Computed values

Compound; Symmetry; Case; Method; Remark; Result
monoclinic AlGa2AsSe3(010) slab; Cm, no. 8; outermost layer AlGa2AsSe3, subsurface AlGa2AsSe3, from the bulk band edges; r2SCAN+rVV10; -; electron affinity χ 4.46 eV
TeO2; C2/c; Cl on O's site; r2SCAN+rVV10 with HSE06 band edges; further charges may be stable; "ZPL for capture of a valence-band hole (initial charge state -1) 2.28 eV; lattice relaxation energy for hole capture by the -1 charge state 0.72 eV; average phonon energy ⟨ħω⟩ for hole trapping at a defect of charge -1 41 meV; lower bound on the Huang–Rhys factor S for hole capture in charge state -1 17.6; classical hole capture barrier from the configuration coordinate diagram (initial charge -1) 0.85 eV; photoluminescence peak energy for radiative recombination of a valence-band hole with the defect in charge state -1 1.56 eV"
PdSO4; C2/c; interstitial Pd; HSE06; -; "(+/0) defect level above the top of the valence band 1.94 eV; (+/0) defect level below the bottom of the conduction band 1.21 eV; (0/−) defect level above the top of the valence band 2.58 eV; (0/−) defect level below the bottom of the conduction band 0.58 eV"
monoclinic potassium hexaiodotellurate (K2TeI6); P21/c, no. 14; -; r2SCAN+rVV10 with HSE06 band edges; -; n-type Fermi-level limit below the conduction band edge 0.55 eV
orthorhombic GaLaOSe2(100) slab; Pca21, no. 29; outermost layer half a plane of O, subsurface Ga; r2SCAN; -; outward displacement of the outermost O atoms relative to the slab centre -0.49 angstrom
beta-calcium tetraborate; -; boron monovacancy (V_B), 4b site (0.25, 0.82, 0.02); HSE06; -; "(3+/2+) defect level above the top of the valence band 0.56 eV; (3+/2+) defect level below the bottom of the conduction band 8.03 eV; (2+/+) defect level above the top of the valence band 0.70 eV; (2+/+) defect level below the bottom of the conduction band 7.89 eV; (+/−) defect level above the top of the valence band 1.75 eV; (+/−) defect level below the bottom of the conduction band 6.84 eV"
monoclinic Sc3S4; C2/m, no. 12; As at infinite dilution; r2SCAN; "it replaces S; with a chemical potential of -2.29 eV for the replaced atom"; solution energy E_sol (elemental solute reference) -0.78 eV
orthorhombic Au3Pd7Mn2; Fmmm, no. 69; neutral gold monovacancy (V_Au), 4b site (0, 0, 0.5), under Au-rich conditions; r2SCAN; -; E_form 1.51 eV
trigonal Mg2SrS3; P-3m1, no. 164; magnesium monovacancy (V_Mg); r2SCAN with HSE06 band edges; further charges may be stable; "N_unpaired (q = +4) 0.00; N_unpaired (q = +2) 0.00; N_unpaired (q = -1) 1; N_unpaired (q = -2) 0.00"
hexagonal lanthanum oxide; -; silicon-vacancy pair (Si_La–V_La); r2SCAN; "the host may rearrange around Si_La–v_La(+1); Si_La–v_La can rearrange into a lower defect"; (+/2−) defect level above the top of the valence band 0.53 eV
monoclinic barium magnesium disilicate (Ba2MgSi2O7); C2/c, no. 15; (110) surface plane, outermost layer O, subsurface O and Si; r2SCAN; -; "ESS − EV (filled surface states) 0.53 eV; depth of empty surface states below the conduction band minimum 0.31 eV; mean of the two principal surface stresses (tension positive) 0.6 N/m"
normal spinel magnesium orthotitanate; Fd-3m, no. 227; oxygen monovacancy (V_O); r2SCAN with HSE06 band edges; -; emission linewidth at 300 K for electron capture by the +2 charge state 0.59 eV
cubic Cr4GaNiSe8(111) slab; F-43m, no. 216; outermost layer half a plane of Cr, subsurface Ga and, on the other side, outermost layer half a plane of Cr, subsurface Ni; r2SCAN; -; "surface energy γ̄ (mean of top and bottom surfaces) 0.69 J m⁻²; mean tensile surface stress τ (in-plane average) -0.1 N/m"
rhombohedral InCdPSe; R3m, no. 160; migration of the cadmium interstitial, ion charge: 2, path: the easiest that leads in all three directions; r2SCAN+rVV10 on a learned potential's paths; -; 3D migration barrier 1.02 eV
CaV0.25Rh0.75O3; Pnma; random alloy; r2SCAN+U; -; "average V–O bond length 1.90 angstrom; average Rh–O bond length 2.01 angstrom"
kieserite (MgSO4·H2O); -; magnesium monovacancy (V_Mg); HSE06; -; "(2+/+) defect level above the top of the valence band 0.27 eV; (2+/+) defect level below the bottom of the conduction band 7.40 eV"
tetragonal copper(I) tetrabromoaluminate (CuAlBr4); P-42c, no. 112; aluminum monovacancy (V_Al); r2SCAN+rVV10 with HSE06 band edges; further charges may be stable; "N_unpaired (q = +1) 0.00; N_unpaired (q = -1) 2; N_unpaired (q = -2) 1; N_unpaired (q = -3) 0.00"
tetragonal Ag2Zr(101) slab; I4/mmm, no. 139; outermost layer half a plane of Zr, subsurface Ag; r2SCAN; -; mean of the two principal surface stresses (tension positive) 1.2 N/m
RhSnS; P21/c; (010) surface, ending in SnS over Rh, from the bulk band edges; r2SCAN; -; ionisation energy 4.98 eV
cubic calcium fluoride; -; substitutional oxygen impurity at the fluorine site (O_F), at the chemical potential limit most favorable to the defect; r2SCAN with HSE06 band edges; -; defect formation energy with EF halfway between the VBM and CBM 1.10 eV
monoclinic Ga2Na2GeO6; C2/m, no. 12; sodium-on-gallium antisite (Na_Ga); r2SCAN with HSE06 band edges; further charges may be stable; "(−/2−) defect level above the top of the valence band 2.39 eV; (−/2−) defect level below the bottom of the conduction band 2.76 eV"
η-Ta2N3; Pnma, no. 62; dilute substitutional scandium impurity at the tantalum site (Sc_Ta); r2SCAN; "Another defect let the crystal relax to a form that is 3 meV per atom lower, so the crystal may be unstable, though in a metal so small a gain may come from the sampling of k-points; with a chemical potential of -1.7 eV for the replaced atom"; solution energy E_sol (elemental solute reference) -2.80 eV
SiGe; F-43m; Sb migration by the interstitial mechanism, ordered zinc-blende, charge +1; HSE06; "In r2SCAN a form with the displaced host atom further from the guest, or the host further rearranged, lies up to 0.2 eV below the lowest compact form; In r2SCAN the search met a form with two or more host atoms on other elements' sites, 1.3 eV under the path's top"; 3D migration barrier 1.07 eV
L21 InCu2Y(100) slab; -; outermost layer 2 Cu, subsurface YIn; r2SCAN; -; workfunction 3.98 eV